Task: estimate the SevenNet-l3i5 (machine-learned potential) result for KCdCrBr6 (P312) (ε_biax = +1% in the (0001) plane).
Answer: E_strain 0.775 meV/atom and average of the two in-plane principal stresses (tension taken as positive) 0.356 GPa

Q: What does B3LYP give for Mg6Si2NF (Fm-3m) (+1.6% biaxial strain in the (111) plane, other dimensions held)?
A: The E_strain is 4.004 meV/atom and the average of the two in-plane principal stresses (tension taken as positive) is 2.581 GPa.

Q: What does SevenNet-0 (machine-learned potential) give for LaHfSbO6 (P312) ((11-20) biaxial strain, ε_∥ = +1%, ε_⊥ = 0)?
A: The E_strain is 2.441 meV/atom and the average of the two in-plane principal stresses (tension taken as positive) is 2.616 GPa.

Task: estimate the DFT (PBEsol) result for Ag5Au2 (I4/mmm) (ε_biax = -1% in the (100) plane).
Answer: E_strain 2.304 meV/atom and average of the two in-plane principal stresses (tension taken as positive) -2.241 GPa

Task: estimate the MACE-MPA-0 (machine-learned potential) result for PrMo2Si2C (P4/mmm) ((001) biaxial strain, ε_∥ = -2.25%, ε_⊥ = 0).
Answer: E_strain 28.04 meV/atom and average of the two in-plane principal stresses (tension taken as positive) -13.26 GPa

Q: What does DFT (PBEsol) give for InYAl2N4 (P3m1) (-1.5% biaxial strain in the (0001) plane)?
A: The E_strain is 4.882 meV/atom and the average of the two in-plane principal stresses (tension taken as positive) is -3.848 GPa.

Q: What does BEEF-vdW give for Pb5SnZnSe7 (R3m) (+2% uniaxial deformation along [0001])?
A: The E_strain is 0.565 meV/atom and the σ_uniaxial (tensile > 0) is 0.325 GPa.

Q: What does DFT (PBEsol) give for PtNi4 (I4/m) (ε_biax = +1.6% in the (001) plane)?
A: The E_strain is 4.524 meV/atom and the average of the two in-plane principal stresses (tension taken as positive) is 3.720 GPa.

Q: What does DFT (PBEsol) give for Ag4Sn (C2/m) (+3.6% biaxial strain in the (100) plane) (remark: doubtful)?
A: The E_strain is 10.08 meV/atom.

Q: What does DFT (PBEsol) give for La4PdO7 (C2/m) (+0.5% uniaxial deformation along [001])?
A: The E_strain is 0.124 meV/atom and the σ_uniaxial (tensile > 0) is 0.594 GPa.

Q: What does r2SCAN meta-GGA give for spinel ZnGa2O4 (-0.8% uniaxial deformation along [001])?
A: The E_strain is 0.341 meV/atom and the σ_uniaxial (tensile > 0) is -1.237 GPa.

Q: What does MACE-MPA-0 (machine-learned potential) give for In3Al2P3Sb2 (Imm2) (+1% uniaxial deformation along [100])?
A: The E_strain is 0.613 meV/atom and the σ_uniaxial (tensile > 0) is 0.714 GPa.

Q: What does PET-MAD-S 1.6 (machine-learned potential) give for Cr (Im-3m) (ε_biax = +0.5% in the (001) plane)?
A: The E_strain is 0.780 meV/atom and the average of the two in-plane principal stresses (tension taken as positive) is 2.110 GPa.

Task: estimate the BEEF-vdW result for Ge6Se5Te (C2/m) (+0.5% uniaxial deformation along [010]).
Answer: E_strain 0.112 meV/atom and σ_uniaxial (tensile > 0) 0.328 GPa

Q: What does DFT (PBEsol) give for LaAuCuGa2 (P4/nmm) (ε_biax = -0.5% in the (001) plane) (remark: doubtful)?
A: The E_strain is 0.412 meV/atom.

Q: What does PET-OMAD-S (machine-learned potential) give for Sn4Ge4SeSTe6 (Pm) (ε_biax = +2% in the (001) plane)?
A: The E_strain is 0.621 meV/atom and the average of the two in-plane principal stresses (tension taken as positive) is 0.411 GPa.

Task: estimate the r2SCAN meta-GGA result for Sr2GeO4 (Fddd) (+1.6% uniaxial strain along [100], other dimensions held).
Answer: E_strain 1.619 meV/atom and σ_uniaxial (tensile > 0) 2.318 GPa

Task: estimate the GFN1-xTB (tight binding) result for ordered Si0.5Ge0.125Sn0.375 (P3m1) (ε_biax = +0.8% in the (0001) plane).
Answer: E_strain 1.051 meV/atom and average of the two in-plane principal stresses (tension taken as positive) 0.873 GPa

Q: What does SevenNet-l3i5 (machine-learned potential) give for Ti2Nb2MoNi (P4mm) (ε_biax = -1.5% in the (110) plane)?
A: The E_strain is 3.080 meV/atom and the average of the two in-plane principal stresses (tension taken as positive) is -2.111 GPa.

Q: What does SevenNet-l3i5 (machine-learned potential) give for ordered Mg0.8Zn0.2S (R3m) (-1.5% uniaxial deformation along [11-20])?
A: The E_strain is 0.972 meV/atom and the σ_uniaxial (tensile > 0) is -0.925 GPa.

Task: estimate the DFT (PBEsol) result for CaRuCuSi2 (I-4m2) (ε_biax = -1% in the (001) plane) (remark: doubtful).
Answer: E_strain 1.573 meV/atom

Q: What does MACE-MPA-0 (machine-learned potential) give for La6Al2NO (Fm-3m) (ε_biax = -1% in the (110) plane)?
A: The E_strain is 1.938 meV/atom and the average of the two in-plane principal stresses (tension taken as positive) is -1.217 GPa.

Task: estimate the SevenNet-0 (machine-learned potential) result for Mg3Y4Co2 (P2/m) (+0.75% uniaxial deformation along [100]).
Answer: E_strain 0.178 meV/atom and σ_uniaxial (tensile > 0) 0.305 GPa

Q: What does optPBE-vdW give for Ba3SrCu4O8 (Cm) (+2% biaxial strain in the (010) plane) (remark: doubtful)?
A: The E_strain is 5.996 meV/atom.

Task: estimate the PET-MAD-S 1.6 (machine-learned potential) result for Ba2LaNbO6 (C2/m) (+3% uniaxial strain along [010]).
Answer: E_strain 5.904 meV/atom and σ_uniaxial (tensile > 0) 3.870 GPa

Q: What does GFN1-xTB (tight binding) give for Pt (Fm-3m) (uniaxial ε_[001] = -3.6%, ε_⊥ = 0)?
A: The E_strain is 13.10 meV/atom and the σ_uniaxial (tensile > 0) is -7.559 GPa.

Q: What does MACE-MPA-0 (machine-learned potential) give for Sc2Cu6Ge (C2/m) (+3% uniaxial strain along [100])?
A: The E_strain is 3.223 meV/atom and the σ_uniaxial (tensile > 0) is 1.792 GPa.

Task: estimate the PET-MAD-S 1.6 (machine-learned potential) result for Rh (Fm-3m) (+2.4% uniaxial strain along [111], other dimensions held).
Answer: E_strain 10.66 meV/atom and σ_uniaxial (tensile > 0) 9.942 GPa

Task: estimate the MACE-MPA-0 (machine-learned potential) result for YSc2In2N5 (R3m) (+0.5% uniaxial deformation along [0001]).
Answer: E_strain 0.311 meV/atom and σ_uniaxial (tensile > 0) 1.550 GPa

Q: What does r2SCAN-L give for a two-dimensional (2D) nanosheet of ordered SnSe0.5Te0.5 (strained +1.2% along both in-plane axes)?
A: The E_strain is 2.048 meV/atom and the mean normal membrane stress (tension positive) is 1.001 N/m.

Q: What does PET-OMat-S+D3(BJ) (machine-learned potential) give for GaAlSe3 (Cmc21) (+2.4% biaxial strain in the (010) plane)?
A: The E_strain is 11.04 meV/atom and the average of the two in-plane principal stresses (tension taken as positive) is 3.144 GPa.

Task: estimate the GAM result for ordered In0.5Al0.5Te (Cm) (-1.5% uniaxial deformation along [100]) (remark: doubtful: it relaxed to a cell whose proportions differ from the given one's by over 8%).
Answer: E_strain 0.771 meV/atom and σ_uniaxial (tensile > 0) -0.400 GPa